{"formula": "gas-phase conversion of Hf(NH2)2F2 to Hf(NH2)3F via protonolysis by NH3 with release of HF", "xc": "ωB97X-D3(BJ)", "bond length r(Hf–F) (reactant 1, reacting bond) [Å]": 1.92, "Mayer bond index for the Hf-F bond that reacts in the first reactant": 0.96, "first reactant's Hirshfeld charge on hafnium [e]": 0.90, "r(H-N) for the reacting bond of reactant 2 [Å]": 1.01, "second-reactant Mayer bond order for the H–N bond that undergoes reaction": 1.00}